Simulation summary

Task: estimate the r²SCAN+rVV10 result for a surface Zr atom (bonded to 5 O, and to O of the adsorbate; 1.1 Å below the adsorbate-free surface's top heavy atom) beside intact adsorbed EtCOOH on ZrO₂(1̄11) (monoclinic, clean surface) (surface coverage 0.75 nm⁻²) (remark: at best metastable, as a reacted form is lower; a bond of the surface opens).
Answer: smallest bond length d(Zr–O) 2.06 Å, longest Zr–O bond length 2.25 Å and d(Zr–O_ads) 2.05 Å